| Formula | Space group | Case | Functional | Remark | Total spin moment ms of the cell [Bohr magnetons] | Largest single-site spin moment (m_max) [Bohr magnetons] |
|---|---|---|---|---|---|---|
| tin(IV) sulfide (SnS2) | Fd-3m, cubic | substitutional Mg on the Sn site, 6.25% Mg substitution | GGA-PBEsol | doubtful: the moment doesn't fit the electron count, so bands are partly filled on this k-mesh | 1.749 | 0.157 |
| MnCaBaTe3 | Cmcm, orthorhombic | substitutional As on the Te site (6-fold site), substituted fraction x = 1/18 | r2SCAN+rVV10 | not the ground state | 29 | 4.438 |
| HgPdCs2Br6 | I4/mmm, tetragonal | substitutional S on the Br site (next to 1 Pd), substituted fraction x = 1/24 | GGA-PBEsol | - | 1 | 0.485 |
| Ruddlesden-Popper ZrBa2O4 | - | substitutional Sr on the Zr site, substituted fraction x = 1/5 | r²SCAN | - | 2 | 0.447 |
| shcherbinaite (vanadia) | - | substitutional P on the O site (2-fold site), 10% P substitution | mBEEF | doubtful: the moment doesn't fit the electron count, so bands are partly filled on this k-mesh | 1.717 | 0.429 |
| rock-salt neptunium mononitride | - | neutral vacant N site, 32-atom simulation cell | HSEsol | - | 53.74 | 2.861 |
| CuSrLiF6 | P312, trigonal | neutral He at an interstitial site, 27-atom simulation cell | GGA-PBEsol | - | 6 | 1.131 |
| wurtzite magnesium selenide | P63mc, hexagonal | substitutional Sb on the Mg site, substituted fraction x = 1/24 | TASK | - | 0.984 | 0.366 |
| B20 cobalt monosilicide | P213, cubic | substitutional Be on the Si site, 6.25% Be substitution | SOGGA | doubtful: the moment doesn't fit the electron count, so bands are partly filled on this k-mesh | 1.402 | 0.144 |
| NbV2Al | Fm-3m | Mo substituting for Nb, 1 in 8 | r²SCAN | doubtful: the moment doesn't fit the electron count, so bands are partly filled on this k-mesh | 0.592 | 2.038 |
| phi-Al10Mn3 | - | - | GGA-PBEsol | - | 3.829 | 0.751 |
| TiZr3O8 | Fmm2, orthorhombic | substitutional Bi on the Zr site (4-fold site), substituted fraction x = 1/6 | DFT-LDA | - | 0.928 | 0.155 |
| Al2CaB2O7 | R32, rhombohedral | substitutional Ge on the Al site, substituted fraction x = 1/8 | DFT-LDA | - | 1 | 0.589 |
| α′-gallium sesquisulfide | Cc, monoclinic | substitutional Hf on the Ga site (site 2 of 2), substituted fraction x = 1/12 | r²SCAN | - | 1 | 0.285 |
| TlGaF6 | R-3 | Ge substituting for Tl, 1 in 4 | GGA-PBEsol | doubtful | 0.383 | 0.029 |
| AlIn2P2As | Cm, monoclinic | neutral vacant Al site (next to 1 As and 3 P), 36-atom simulation cell | TASK | - | 1 | 0.160 |